Simulation summary

According to DFT (r2SCAN), Cs2Ni(CN)4 (space group C2/m) has a bulk modulus of 12 GPa.
According to DFT (r2SCAN), ScS2 (space group C2/m) has a volume of 19.7 Å³/atom.